transition-state theory on HSE06-D3(BJ)//r2SCAN+rVV10 with a ωB97M-V cluster correction run on otherwise bromine-terminated Si(001) 2x1 surface, reaction Ge2H6(g) → GeH3* + GeH3* (dissociative adsorption) at the two atoms of one dimer (bare Si and bare Si), periodic surface cell, 2.36 nm² (remark: r2SCAN+rVV10 missed its lab check on barriers; a lower path may exist) finished: log10(k/s⁻¹) from the adsorbed state at 800 °C = 9.4, log10(k/s⁻¹) from the adsorbed state at 1000 °C = 9.9